When Cs2AgI (R3m) is calculated with GGA-PBEsol, the m$_{e}$* is 0.36 m_0.

We ran LDA on monoclinic MoWO$_{4}$Cl$_{4}$ (#6) (remark: doubtful) and found that its m$_{e}$* is 0.68 m_0.

When Ag2HgCl3I (P1) is calculated with r²SCAN, the m$_{e}$* is 0.37 m_0.

When Al4SeS3Cl4 (P3m1) is calculated with rVV10, the m$_{e}$* is 0.30 m_0.

We ran SG4 on monoclinic SrSeF$_{6}$ (#12) (remark: doubtful) and found that its m$_{e}$* is 1.34 m_0.

When rhombohedral Mg$_{2}$Cd$_{3}$SeTe$_{4}$ (#160) is calculated with GGA-PBEsol, the m$_{e}$* is 0.09 m_0.

We ran GGA-PBEsol on monoclinic KNaYScSe$_{4}$ (#10) (remark: doubtful) and found that its m$_{e}$* is 0.61 m_0.

When monoclinic CdSnGeZnS$_{4}$ (#6) is calculated with r²SCAN, the m$_{e}$* is 0.57 m_0.

We ran r2SCAN+rVV10 on rhombohedral Sc$_{2}$Ga$_{2}$AlN$_{5}$ (#160) and found that its m$_{e}$* is 0.25 m_0.

We ran PBEsol+D3(BJ) on tetragonal Ca$_{2}$AgAlTe$_{4}$ (#121) and found that its m$_{e}$* is 0.20 m_0.

We ran r2SCAN+D3(BJ)-ATM on BaO4I2 (Ccce) (remark: doubtful) and found that its m$_{e}$* is 1.32 m_0.

We ran GGA-PBEsol on LiIrSe2 (P-3m1) and found that its m$_{e}$* is 0.29 m_0.

We ran SCAN+rVV10 on Sn2TiSiO6 (R3) and found that its m$_{e}$* is 1.46 m_0.

We ran r²SCAN on trigonal K$_{2}$LiIrBr$_{6}$ (#164) and found that its m$_{e}$* is 0.96 m_0.

We ran HISS+SOC on cubic MgTl$_{2}$ZnF$_{6}$ (#225) and found that its m$_{e}$* is 0.46 m_0.

When rhombohedral SrCaPBr (#160) is calculated with GGA-PBEsol, the m$_{e}$* is 0.44 m_0.

When orthorhombic Hg$_{3}$MgS$_{2}$Se$_{2}$ (#35) is calculated with HSE, the m$_{e}$* is 0.09 m_0.

When tetragonal AgZn$_{2}$AlTe$_{4}$ (#121) is calculated with mBJ, the m$_{e}$* is 0.17 m_0.

We ran r2SCAN-L on InGa3Al3N7 (R3m) and found that its m$_{e}$* is 0.26 m_0.

When tetragonal InBN$_{2}$ (#115) is calculated with r²SCAN, the m$_{e}$* is 0.18 m_0.

We ran LDA on orthorhombic MgTiN$_{2}$ (#59) (remark: doubtful) and found that its m$_{e}$* is 0.30 m_0.

We ran r²SCAN on KLi2F3 (Immm) and found that its m$_{e}$* is 0.66 m_0.

We ran TASK on monoclinic Au$_{2}$ZnSiSe$_{2}$Te$_{2}$ (#5) and found that its m$_{e}$* is 0.45 m_0.

We ran r²SCAN on CaFe2S4 (I4/m) and found that its m$_{e}$* is 1.83 m_0.

We ran GGA-PBEsol on CsAlC2S3O3 (P1) and found that its m$_{e}$* is 1.99 m_0.

When orthorhombic YSc$_{2}$GaN$_{4}$ (#25) is calculated with r²SCAN, the m$_{e}$* is 0.75 m_0.

When rhombohedral CsScS$_{2}$ (#166) is calculated with r2SCAN+rVV10, the m$_{e}$* is 0.53 m_0.

We ran r2SCAN+rVV10 on KTaF6 (Fm-3m) (remark: doubtful) and found that its m$_{e}$* is 7.49 m_0.

When K2RbSc3S6 (Cm) is calculated with r²SCAN (remark: doubtful), the m$_{e}$* is 0.85 m_0.

When rhombohedral Sc$_{2}$InYN$_{4}$ (#166) is calculated with MS1, the m$_{e}$* is 0.42 m_0.

When trigonal SrPtWO$_{6}$ (#149) is calculated with GGA-PBEsol (remark: doubtful), the m$_{e}$* is 2.49 m_0.

We ran LDA on orthorhombic SrCaMgBiSb (#36) and found that its m$_{e}$* is 0.26 m_0.